Computed values

orthorhombic HfO2 (Pca21), yttrium atom occupying a hafnium lattice site adjacent to a titanium atom occupying a hafnium lattice site, charge 0, spin 1/2, about C1 symmetry, nucleus: Hf with 7 O at 2.03 to 2.25 Å, 2.25 Å from the atom with the most spin by DD-PBE0 on HSE06 geometries (remark: hardly checked against measurements for such a metal; a lower, rearranged state exists; the electron may be partly the host's own; the isotropic part lacks core polarization) => isotropic ¹⁷⁷Hf hyperfine coupling a -9.60 MHz, axial ¹⁷⁷Hf hyperfine coupling b (A∥ = a + 2b) 0.26 MHz